At the LDA level, Rh2AuGe (P4/mmm) (remark: doubtful: it includes the strain energy of another functional's geometry) shows an E_form of -0.10 eV atom⁻¹. At the HSE06 level, CdBaS₂O₈ (R-3, No. 148) (remark: doubtful: it includes the strain energy of another functional's geometry) shows an E_form of -1.89 eV atom⁻¹. At the MACE-MPA-0 (machine-learned potential) level, AlNi₄Sc (Cmmm, No. 65) shows an E_form of -0.49 eV atom⁻¹. At the GGA-PBEsol level, wurtzite AlSb (P6₃mc, No. 186) shows an E_form of -0.11 eV atom⁻¹. In experiments on AlSb (zincblende, F-43m), the formation enthalpy is -50.2 kJ/mol (300 K). At the PET-OMAD-S (machine-learned potential) level, GaScSr (P4/nmm, No. 129) shows an E_form of -0.39 eV atom⁻¹. At the GGA-PBEsol level, TaWTi2C4 (R3m) shows an E_form of -0.64 eV atom⁻¹. At the r²SCAN level, Pt₂MoW (Pmm2, No. 25) shows an E_form of -0.30 eV atom⁻¹. According to TM, IrRhPt4Al4 (C2/m) has an E_form of -0.73 eV atom⁻¹. According to LDA, PtNiMo₂Ti₈ (I4/mmm, No. 139) (remark: doubtful: it includes the strain energy of another functional's geometry) has an E_form of -0.28 eV atom⁻¹. According to r²SCAN, Cd₅SSe₃Te (R3m, No. 160) has an E_form of -0.72 eV atom⁻¹. According to GGA-PBEsol, SnHf2SiO8 (C2/m) has an E_form of -2.88 eV atom⁻¹. According to r²SCAN, Sr4O2IBr3 (Cm) has an E_form of -2.68 eV atom⁻¹. At the LDA level, IrRbS₂ (R-3m, No. 166) shows an E_form of -0.93 eV atom⁻¹. At the PET-OMat-S (machine-learned potential) level, Ga₂Au₂YMg (P-3m1, No. 164) shows an E_form of -0.64 eV atom⁻¹. At the r²SCAN level, Sr2Ag2MgO2Se2 (I4/mmm) shows an E_form of -1.87 eV atom⁻¹. At the r²SCAN level, CuCo₃Ta₂ (R-3m, No. 166) (remark: doubtful: the cells may be in different spin or electronic states, so their differences needn't come from the stated change) shows an E_form of 0.00 eV atom⁻¹. According to GGA-PBEsol, ScGaO3 (Pcca) has an E_form of -2.70 eV atom⁻¹. At the TM level, SnAg₂CdTe₄ (I-42m, No. 121) (remark: doubtful: it includes the strain energy of another functional's geometry) shows an E_form of -0.10 eV atom⁻¹. At the HSE06 level, AlYLaMg (F-43m, No. 216) shows an E_form of -0.36 eV atom⁻¹. According to MACE-MPA-0+D3(BJ) (machine-learned potential), AuK₅O₂S (P4/mmm, No. 123) has an E_form of -1.17 eV atom⁻¹. According to LDA, GaCsH₄ (F-43m, No. 216) has an E_form of -0.29 eV atom⁻¹. According to r2SCAN-L, In₂STeSe (Cc, No. 9) has an E_form of -0.57 eV atom⁻¹. At the HSE06 level, Mg₂Cd₂STe₃ (P3m1, No. 156) shows an E_form of -0.88 eV atom⁻¹. According to optB88-vdW, Ru4Al3In9 (P1) (remark: doubtful: it includes the strain energy of another functional's geometry) has an E_form of -0.17 eV atom⁻¹.